Computed values

We ran rev-vdW-DF2 on an ordered monolayer of the thiol C12H23F3S (R-SH → RS* + H*, R = 12,12,12-trifluorododecyl, H* on a surface anion) on bare monoclinic WO3(001) (1.84 molecules per nm², 1 per cell) (remark: this kind of calculation missed its lab check; protons moved, so the layer isn't quite the equation's product) and found that its d_SAM (top uncoated-surface atom to top adsorbate atom, excl. H) is 6.6 angstrom. When an ordered monolayer of the carboxylic acid C11H5F17O2 (R-COOH → RCOO* + H*, R = 1H,1H,2H,2H-perfluorodecyl, H* on a surface anion) on bare monoclinic HfO2(001) (3.79 molecules per nm², 1 per cell) is calculated with rev-vdW-DF2 (remark: this kind of calculation missed its lab check; includes a rearrangement of the surface), the d_SAM (top uncoated-surface atom to top adsorbate atom, excl. H) is 14.4 angstrom. When an ordered monolayer of the alkyne C10H18 (R-C≡CH → RCC* + ½ H2, R = octyl) on (110) face of bare molybdenum (grafting density 4.77 molecules/nm², 1 per simulation cell) is calculated with rev-vdW-DF2 (remark: this kind of calculation missed its lab check), the d_SAM (top uncoated-surface atom to top adsorbate atom, excl. H) is 10.2 angstrom. We ran rev-vdW-DF2 on an ordered monolayer of the alkyne C6H10 (R-C≡CH → RCC* + ½ H2, R = butyl) on (0001) face of bare ruthenium (grafting density 5.29 molecules/nm², 1 per simulation cell) (remark: this kind of calculation missed its lab check) and found that its d_SAM (top uncoated-surface atom to top adsorbate atom, excl. H) is 6.8 angstrom. When an ordered monolayer of the thiol C8H18S (R-SH → RS* + ½ H2, R = octyl) on (111) face of bare platinum (grafting density 4.28 molecules/nm², 2 per simulation cell) is calculated with rev-vdW-DF2 (remark: this kind of calculation missed its lab check), the d_SAM (top uncoated-surface atom to top adsorbate atom, excl. H) is 9.8 angstrom. When an ordered monolayer of the aminosilane C15H35NSi (O-H* + R-SiMe2(NMe2) → O-SiMe2R* + HNMe2, R = undecyl) on SiO2(0001) (α-quartz, 9.7 geminal SiOH/nm²) (grafting density 2.44 molecules/nm², 2 per simulation cell) is calculated with rev-vdW-DF2 (remark: this kind of calculation missed its lab check), the d_SAM (top uncoated-surface atom to top adsorbate atom, excl. H) is 9.4 angstrom. When an ordered monolayer of the alkene C20H40 (Ge-H* + R-CH=CH2 → Ge-CH2CH2R*, R = octadecyl) on Ge(100)-(2×1), with one H on each dimer atom (3.13 molecules per nm², 1 per cell) is calculated with rev-vdW-DF2 (remark: this kind of calculation missed its lab check), the d_SAM (top uncoated-surface atom to top adsorbate atom, excl. H) is 14.4 angstrom. We ran rev-vdW-DF2 on an ordered monolayer of the thiol C4H10S (R-SH → RS* + H*, R = butyl, H* on a surface anion) on bare wurtzite ZnO(10-10) (grafting density 2.98 molecules/nm², 1 per simulation cell) (remark: this kind of calculation missed its lab check) and found that its d_SAM (top uncoated-surface atom to top adsorbate atom, excl. H) is 3.4 angstrom. When an ordered monolayer of the thiol C12H10S (R-SH → RS* + ½ H2, R = biphenyl-4-yl) on (111) face of bare silver (grafting density 4.63 molecules/nm², 2 per simulation cell) is calculated with rev-vdW-DF2 (remark: this kind of calculation missed its lab check; without the metal adatoms that real thiolates bind), the d_SAM (top uncoated-surface atom to top adsorbate atom, excl. H) is 9.9 angstrom. We ran rev-vdW-DF2 on an ordered monolayer of the thiol C12H23F3S (R-SH → RS* + ½ H2, R = 12,12,12-trifluorododecyl) on bare W(110) (3.54 molecules per nm², 1 per cell) (remark: this kind of calculation missed its lab check) and found that its d_SAM (top uncoated-surface atom to top adsorbate atom, excl. H) is 13.5 angstrom. We ran rev-vdW-DF2 on an ordered monolayer of the phosphonic acid C12H27O3P (R-PO(OH)2 → RPO3H* + ½ H2, R = dodecyl) on clean TiN(100) (grafting density 3.2 molecules/nm², 2 per simulation cell) (remark: this kind of calculation missed its lab check) and found that its d_SAM (top uncoated-surface atom to top adsorbate atom, excl. H) is 12.0 angstrom. We ran rev-vdW-DF2 on an ordered monolayer of the sulfonic acid C4H10O3S (R-SO3H → RSO3* + ½ H2, R = butyl) on (0001) face of bare cobalt (grafting density 3.81 molecules/nm², 1 per simulation cell) (remark: this kind of calculation missed its lab check) and found that its d_SAM (top uncoated-surface atom to top adsorbate atom, excl. H) is 6.6 angstrom. When an ordered monolayer of the thiol C11H24S (R-SH → RS* + H*, R = undecyl, H* on a surface anion) on bare monoclinic ZrO2(-111) (2.25 molecules per nm², 1 per cell) is calculated with rev-vdW-DF2 (remark: this kind of calculation missed its lab check), the d_SAM (top uncoated-surface atom to top adsorbate atom, excl. H) is 7.1 angstrom. We ran rev-vdW-DF2 on an ordered monolayer of the amine C18H39N (R-NH2 → RNH2*, R = octadecyl) on clean Cu2O(111) (grafting density 4.84 molecules/nm², 3 per simulation cell) (remark: this kind of calculation missed its lab check; a non-stoichiometric surface may be more stable; not every molecule is bonded to the surface; includes a rearrangement of the surface) and found that its d_SAM (top uncoated-surface atom to top adsorbate atom, excl. H) is 21.0 angstrom. When an ordered monolayer of the alcohol C8H18O (R-OH → RO* + H*, R = octyl, H* on a surface anion) on clean TiO2 anatase (101) (grafting density 5.17 molecules/nm², 2 per simulation cell) is calculated with rev-vdW-DF2 (remark: this kind of calculation missed its lab check; protons moved, so the layer isn't quite the equation's product), the d_SAM (top uncoated-surface atom to top adsorbate atom, excl. H) is 10.1 angstrom. We ran rev-vdW-DF2 on an ordered monolayer of the sulfonic acid C12H26O3S (R-SO3H → RSO3* + ½ H2, R = dodecyl) on (100) face of bare copper (grafting density 5.26 molecules/nm², 2 per simulation cell) (remark: this kind of calculation missed its lab check) and found that its d_SAM (top uncoated-surface atom to top adsorbate atom, excl. H) is 16.3 angstrom. When an ordered monolayer of the sulfonic acid C4H10O3S (R-SO3H → RSO3* + H*, R = butyl, H* on a surface anion) on clean α-Al2O3(0001) surface (grafting density 5.11 molecules/nm², 1 per simulation cell) is calculated with rev-vdW-DF2 (remark: this kind of calculation missed its lab check), the d_SAM (top uncoated-surface atom to top adsorbate atom, excl. H) is 7.3 angstrom. We ran rev-vdW-DF2 on an ordered monolayer of the alkyne C10H18 (R-C≡CH → RCC* + ½ H2, R = octyl) on (111) face of bare gold (grafting density 3.92 molecules/nm², 2 per simulation cell) (remark: this kind of calculation missed its lab check; without the herringbone reconstruction) and found that its d_SAM (top uncoated-surface atom to top adsorbate atom, excl. H) is 9.2 angstrom. We ran rev-vdW-DF2 on an ordered monolayer of the alkene C6H12 (Si-H* + R-CH=CH2 → Si-CH2CH2R*, R = butyl) on (111)-oriented silicon passivated with one hydrogen atom on each topmost atom (grafting density 5.21 molecules/nm², 2 per simulation cell) (remark: this kind of calculation missed its lab check) and found that its d_SAM (top uncoated-surface atom to top adsorbate atom, excl. H) is 8.2 angstrom. When an ordered monolayer of the silanetriol C12H28O3Si (O-H* + R-Si(OH)3 → O-Si(OH)2R* + H2O, R = dodecyl) on 4H-SiC(0001), with one OH on each top Si atom (grafting density 4.88 molecules/nm², 2 per simulation cell) is calculated with rev-vdW-DF2 (remark: this kind of calculation missed its lab check; on the hexagonally stacked one of this polytype's two terraces; the silanes aren't cross-linked), the d_SAM (top uncoated-surface atom to top adsorbate atom, excl. H) is 15.7 angstrom.